formula  system  method  remark  energy relative to the polar Pca21 film [meV per formula unit]
gadolinium-doped HfO₂, monoclinic P21/c polymorph, 6.25% cation-site substitution, 1.56% of O sites vacant as compensation  in-plane cell vectors of the polar phase's (111) plane scaled by +3% biaxial strain, own orientation of lowest energy, one special quasi-random Hf₃₀Gd₂O₆₃ cell  DFT-LDA  not checked against measurements  -39.7